| crystal | system | theory | net spin population on the first reactant's atoms |
|---|---|---|---|
| product complex for the gas-phase ligand-exchange reaction RhHCl₂ + BH₃ → RhH₂Cl + BH₂Cl | triplet spin state | ωB97X-D3(BJ) | 1.80 |